Computed values

the reaction Ir(EtCp)(chd)* + O* → Ir(cyclo[CH2CHCHCHCHCH])(EtCp)* + OH* on Ir(211) precovered with 7.7 O per nm², 1.82 nm² cell, chd: 1,3-cyclohexadiene by RPBE//rev-vdW-DF2 (remark: an adsorbate's ring lies on the surface, and has nearly left its metal) => activation barrier from the separately adsorbed reactants 0.70 eV
the reaction Ru(CH3CH(CH2)CH3)F4* + H* → RuF4* + CH3CH(CH3)CH3* on Al/Ru-terminated RuAl(110) by optB88-vdW//rev-vdW-DF2 (remark: the same calculation in rev-vdW-DF2 missed its lab check; a much lower path may exist) => activation barrier from the separately adsorbed reactants 1.31 eV
reaction Ru(PhEt)(chd)* + O* → Ru(chd)* + cyclo[C(CH2CH3)(O)CHCHCHCHCH]* on Ru(0001) precovered with 5.0 O per nm², 1.59 nm² cell, PhEt: ethylbenzene, chd: 1,3-cyclohexadiene by RPBE//rev-vdW-DF2 (remark: only an estimate, as no saddle converged) => activation barrier from the separately adsorbed reactants 2.00 eV
reaction Ni(tmeda)Cl* + Al(CH3)3Cl* → Ni(tmeda)(CH3)Cl* + Al(CH3)2Cl* on Al-terminated Ni2Al3(10-11), tmeda: tetramethylethylenediamine by RPBE//rev-vdW-DF2 => activation barrier from the separately adsorbed reactants 1.49 eV